First-principles data

Cs₂SrCrI₆ [C2/m]
functional: r2SCAN+U+rVV10 shifted to the HSE06 gap
n(0): 1.86
high-frequency dielectric constant: 3.47
index of refraction at 589 nm: 1.92
long-wavelength Δn: 0.051
Δn at 589 nm: 0.073
direct absorption onset at α = 1 μm⁻¹: 2.57 eV

CaCu5-type lanthanum pentanickel
functional: r2SCAN meta-GGA
L* (CIELAB colour): 83
redness (a*): -1
color parameter b*: 4
C* (CIELAB color): 4